Compound; System; Functional; Remark; ¹⁷O quadrupolar coupling constant C_Q [MHz]
amorphous InGaZnO4 cooled from the melt at 270 K/ps; "O atom (bonded to 1 In and 2 Ga; 3.68 Å from the defect) at an O vacancy (charge +2; the missing O was bonded to 1 In and 2 Zn; nearest metals Zn at 1.9 Å, Zn at 2.3 Å, In at 2.4 Å, Zn at 3.3 Å and In at 3.3 Å)"; HSE06 on r2SCAN geometries; "such values missed their lab check; a learned potential made the glass"; 4.95